formula & symmetry & system & functional & remark & average surface stress (fxx + fyy)/2 (positive in tension) [N/m] \\
\hline
(001)-oriented Cr2LaSi2C surface & P4/mmm & top layer half a plane of La, then Si & r²SCAN & - & 1.8 \\
DyFeO3 (dysprosium ferrite) & Pnma & (001) surface, top layer 2 O, then O & r2SCAN+U & 4f levels left out & 2.2 \\
(010)-oriented ZnHg2S3 surface & Cmc21 & top layer S, then Hg2ZnS2 & r²SCAN & - & 0.0 \\
Cr4Al11 & P-1 & (100) surface, ending in half a plane of Al over Al and 2 Al & r²SCAN & - & 0.6 \\
BaCr(PO4)2 & C2/m & (100) surface, ending in O over O & r²SCAN & - & 2.2 \\
MoIr3 & P63/mmc & (0001) surface, ending in MoIr3 over MoIr3 & r²SCAN & - & 4.9 \\
(101)-oriented Ru2NdGe2 surface & I4/mmm & top layer half a plane of Nd, then Ru & r²SCAN & - & 0.6 \\
(110)-oriented CrB-type scandium monosilicide surface & - & top layer Sc, then Si & r²SCAN & - & 0.3 \\
(001)-oriented ZnRhMg2 surface & Cmcm & top layer half a plane of Zn, then Mg2Rh & r²SCAN & - & 0.8 \\
CoSi2 (cobalt disilicide) & Cmce & (201) surface, top layer Si, then Co2Si2 & r²SCAN & - & 1.5 \\
(011)-oriented K2CdSbS4H surface & P-1 & top layer K, then SH and S & r2SCAN+rVV10 & - & 0.0 \\
(010)-oriented Mo3MgS4 surface & P-1 & top layer S, then S and Mg & r²SCAN & - & 0.3 \\
(10-1)-oriented Sn2Se3S surface & P-1 & top layer 2 Se (out of Sn2Se3), then Sn2Se (out of Sn2Se3) and S & r2SCAN+rVV10 & - & 0.5 \\
MnSn5Se6 & C2/m & (10-1) surface, ending in Se over MnSn5Se4 & r2SCAN+rVV10 & - & 0.0 \\
(001)-oriented AuCu I surface & - & top layer half a plane of Au, then Cu & r²SCAN & - & 1.5 \\
(210)-oriented NaCl-type neodymium mononitride surface & - & top layer NdN, then NdN & r²SCAN & 4f levels left out & 0.4 \\
C2H5AgN2O5 (glycine silver nitrate) & P21/c & (010) surface, top layer Ag, then O & r2SCAN+rVV10 & - & -0.1 \\
(0001)-oriented NiAs-type manganese monoantimonide surface & - & top layer half a plane of Sb, then Mn & r²SCAN & - & 0.7 \\
SrYCuSe2S & Cmcm & (130) surface, ending in Cu over SrS & r²SCAN & - & 0.8 \\
(001)-oriented AuYb surface & Pnma & top layer AuYb, then AuYb & r²SCAN & - & 0.6 \\
(10-10)-oriented PdCrP surface & P-62m & top layer Cr, then P & r²SCAN & - & 1.2 \\
(001)-oriented TeOF2 surface & P21 & top layer F, then Te & r²SCAN & - & 0.0 \\
(001)-oriented Ba3Si4P6 surface & P21/m & top layer 2 P, then Ba & r²SCAN & - & 1.1 \\
(01-1)-oriented Ti3HfO8 surface & P-1 & top layer TiO, then half a plane of O and 2 O & r²SCAN & - & 0.3 \\